Computed values

Crystal & Functional & Remark & Result \\
\hline
amorphous Si0.76Al0.24O1.88 & r2SCAN with HSE06's shift & a learned potential made the glass & calculated band gap energy by the Tauc method 6.70 eV; refractive index n at λ = 633 nm 1.479 \\
amorphous Ge0.45Te0.39Se0.16 & r2SCAN with HSE06's shift & a learned potential made the glass; this method failed a lab check: Tauc gap, between like materials & calculated band gap energy by the Tauc method 0.511 eV \\